1. HfTlS$_{2}$Cl in P2$_{1}$/m, No. 11, +3% uniaxial strain along [010]: PET-OMAD-S (machine-learned potential) volume 25.8 Å³/atom
2. Ga2BiSbO8 in Cmmm: PBEsol (remark: doubtful: differences from other cells or methods may come from unequal k-meshes, smearings or other settings; without LO-TO splitting) maximum zone-center phonon frequency (no LO-TO splitting) 728 cm-1
3. Al$_{4}$N$_{3}$P in P$\bar{4}$3m, No. 215, +1.5% biaxial strain in the (001) plane: HSE06 calculated energy gap 0.52 eV
4. SnSrTeO$_{6}$ in P312, No. 149: PET-OMAD-S (machine-learned potential) Hill-averaged shear modulus G$_{H}$ 43.25 GPa, polycrystalline Young's modulus (Hill) 111.8 GPa, C11 203.7 GPa, C12 98.91 GPa, C13 49.92 GPa, C33 91.48 GPa
5. rutile molybdenum(IV) oxide: r2SCAN magnetic moment per atom 0.67 μ_B/atom
6. HfTeH$_{2}$ in R3m, No. 160: PET-MAD-S 1.6 (machine-learned potential) frequency of the lowest Γ-point optical mode (negative values denote imaginary frequencies) 141.0 cm-1
7. YAlO3 in Pnma, at 3 GPa: DD-r2SCANH calculated energy gap 8.68 eV
8. Rh$_{2}$Sb in Fm$\bar{3}$m, No. 225: r2SCAN+D3(BJ)-ATM D(E) averaged from about 0.2 eV below to about 0.2 eV above E$_{F}$ 0.395 states/eV per atom, mean Fermi velocity ⟨v$_{F}$⟩ 7.485 10⁵ m/s